Simulation summary

compound, system, functional, remark, "F_restore on the departing fragment, t = 16.3 fs [eV/Å]", "F_restore on the departing fragment, t = 32.8 fs [eV/Å]", "F_restore on the departing fragment, t = 56.8 fs [eV/Å]", "F_restore on the departing fragment, t = 92.8 fs [eV/Å]", "F_restore on the departing fragment, t = 127.3 fs [eV/Å]", "F_restore on the departing fragment, t = 157.3 fs [eV/Å]"
"rearranged form of amorphous HfO2 with F, then modified (added HF: 1.7 per nm²)", "recoil ejection of HfF from the surface, kick along the outward normal to the group HfF as a whole, which has 4 Hf-F and 1 Hf-O bonds to the surface and whose Hf lies 1.84 Å below the highest atom, 1.19 nm² cell at 0 K, one trajectory after a recoil of 12.23 eV, the departing fragment being the kicked atoms with any ligands that hung on them, less any that have broken away", r2SCAN molecular dynamics, "may be off, as the trajectory didn't conserve energy well; a learned potential made the glass", 6.72, 8.60, 4.59, -0.45, -1.25, 1.26